Q: What does hybrid DFT (HSE06) give for a Nb dopant on a Zr site (NbZr) in YSc2ZrSb2 [I4mm, tetragonal] (1 out of 5)?
A: The ΔE_sub is 1.48 eV.

Task: estimate the PET-OMAD-S+D3(BJ) (machine-learned potential) result for a P dopant on a S site (PS) (next to 4 Zn) in MgZn5S3Te3 [P3m1, trigonal] (1 out of 9).
Answer: ΔE_sub 1.76 eV

Task: estimate the DFT (LDA) result for a Pb dopant on a Mg site (PbMg) in BaCa2Mg2Sn2 [R-3m, rhombohedral] (1 out of 8) (remark: doubtful: it includes the strain energy of another functional's geometry).
Answer: ΔE_sub 0.33 eV

Q: What does PET-OMat-S (machine-learned potential) give for a Sr dopant on an Y site (SrY) (next to 7 Pd) in Y4Pd3Cu [Pmm2, orthorhombic] (1 out of 16)?
A: The ΔE_sub is 0.87 eV.